## Pd2Ge (#194)
WC results
density of electronic states g(E) within roughly 0.2 eV on either side of the Fermi level: 0.541 states/eV per atom

## MgTi2N (C2/m), on the lattice of MgZr2N
r2SCAN results
average distance from each atom to its closest neighbor: 2.422 Å
average of the 3 shortest interatomic distances from the Ti site: 2.156 Å

## Mg3S2Te (#71)
r2SCAN results
hole eff. mass (directional harmonic avg.): 0.429 m₀

## Si3GeC6 (Cm), +2.4% uniaxial strain along [100]
HSE06 results
absorption edge at α = 10 μm⁻¹: 4.240 eV
reflectance R at λ = 589 nm: 22.04 %
n(589 nm): 2.770
optical constant k at λ = 589 nm: 0.015
n(193 nm): 3.706
optical constant k at λ = 193 nm: 1.161

## Ce3Pt4Ge2Si2 (#71), 6 GPa
PET-OMat-S (machine-learned potential) results
cell volume per atom: 18.9 A^3/atom

## V3ReS6Se2 (Imm2)
rVV10 results
mass per unit volume: 5.127 g cm⁻³
average distance from each atom to its closest neighbor: 2.399 Å
a-axis length: 3.223 Å
unit-cell parameter b: 24.78 Å
cell parameter along the c axis: 5.591 Å
average of the 6 shortest interatomic distances from the V site: 2.419 Å

## La2YCu3O6 (#12)
LDA results
hole eff. mass (directional harmonic avg.): 1.712 m₀

## Mn2Fe3Co2Pt (#12), uniaxial strain ε = +2.4% along [001]
PET-OMat-S (machine-learned potential) results
total energy per atom referenced to zero strain: 2.293 meV atom⁻¹
uniaxial tensile stress (negative in compression): 2.412 GPa

## ordered Mg0.25Cd0.75Se0.75Te0.25 (#25)
PBEsol results
reflectance R at λ = 589 nm: 36.19 %
n(589 nm): 3.973
optical constant k at λ = 589 nm: 0.419
n(193 nm): 1.331
optical constant k at λ = 193 nm: 1.757

## PbCd3SeTe3 (#160)
PET-OMAD-S (machine-learned potential) results
elastic stiffness constant C44: 1.97 GPa
Poisson's ratio (Voigt–Reuss–Hill average): 0.442
longitudinal acoustic velocity (polycrystalline average): 2.748 km/s
polycrystalline transverse sound velocity: 0.889 km/s
Debye temperature derived from elastic moduli: 91.77 K

## C3H6O (#14), 6 GPa
LDA results
remark: doubtful
hole eff. mass (directional harmonic avg.): 3.198 m₀

## TaCr8 (#139), shear strain of +1.12% between the [100] and [001] directions
PET-OMat-S (machine-learned potential) results
total energy per atom referenced to zero strain: 0.445 meV atom⁻¹
shear stress: 1.007 GPa

## SiCl3At (#31)
HSE06+D3 results
calculated electronic band gap: 4.74 eV

## Ti2V3Cu (R-3m)
SevenNet-0 (machine-learned potential) results
ΔE_f: 0.00 eV/atom

## C13H11Br2N2Sb (#8), -1% biaxial strain parallel to (001)
PBEsol results
total energy per atom referenced to zero strain: 0.083 meV atom⁻¹
mean in-plane normal stress in the tension-positive convention: -0.095 GPa

## Ta8Co2AlGa (P422), -2% biaxial strain in the (001) plane
HISS results
density of electronic states g(E) within roughly 0.4 eV on either side of the Fermi level: 0.515 states/eV per atom
total energy per atom referenced to zero strain: 19.92 meV atom⁻¹
mean in-plane normal stress in the tension-positive convention: -10.20 GPa

## BeSnZnSe3 (P3m1)
r2SCAN results
remark: doubtful: it relaxed to a cell whose proportions differ from the given one's by over 8%
hole eff. mass (directional harmonic avg.): 0.385 m₀

## Si5Ge6C (#6), 3 GPa
GFN1-xTB (tight binding) results
density of electronic states g(E) within roughly 0.4 eV on either side of the Fermi level: 0.129 states/eV per atom

## BaAuP (P-6m2), +0.5% uniaxial strain along [0001]
r2SCAN results
a-axis length: 4.411 Å
cell parameter along the c axis: 13.78 Å
mass per unit volume: 7.835 g cm⁻³
average distance from each atom to its closest neighbor: 2.839 Å
minimum first-shell coordination distance d_min of P: 2.547 Å
d_max from P to its first coordination shell: 2.547 Å

## La3Ga5SnO14 (P321), -3% biaxial strain in the (0001) plane, other dimensions held
r2SCAN results
total energy per atom referenced to zero strain: 24.61 meV atom⁻¹
mean in-plane normal stress in the tension-positive convention: -10.04 GPa

## C2F4 (P21/c), at 2 GPa
GW (G0W0@r²SCAN) results
calculated electronic band gap: 8.95 eV

## Mg2Sb2O7 (#2)
DSH results
calculated electronic band gap: 5.07 eV

## SrMoSe4 (I41/amd)
HSE06 results
mass per unit volume: 4.129 g cm⁻³
average distance from each atom to its closest neighbor: 2.443 Å
a-axis length: 10.10 Å
cell parameter along the c axis: 7.882 Å
average Se-site bond length (first coordination sphere): 2.295 Å

## B4P3Bi (#121)
optB88-vdW results
cell volume per atom: 13.9 A^3/atom

## IrMn8 (#139)
HSEsol results
remark: not the ground state; doubtful
cell volume per atom: 10.5 A^3/atom

## BaCa2Zn2CdIn (R3m)
LAK results
remark: doubtful: it includes the strain energy of another functional's geometry
ΔE_f: -0.29 eV/atom

## Gd2B3C2 (#65), uniaxial strain ε = +0.75% along [001]
PBEsol results
calculated electronic band gap: 0.00 eV

## LaAlO (#129)
HSE06 results
density of electronic states g(E) within roughly 0.2 eV on either side of the Fermi level: 0.387 states/eV per atom

## Ga4Al3N3As4 (Imm2), +2% biaxial strain in the (010) plane
PET-OMat-S (machine-learned potential) results
cell volume per atom: 18.0 A^3/atom

## BaSrGeS4 (P21/m), -2.4% uniaxial strain along [100]
r2SCAN results
calculated minimum direct energy gap: 3.017 eV

## MgZr4N5 (#71), +3% biaxial strain parallel to (001)
r2SCAN results
cell volume per atom: 12.3 A^3/atom

## CGe13Si2 (#156), +2% biaxial strain parallel to (0001)
r2SCAN results
cell volume per atom: 21.8 A^3/atom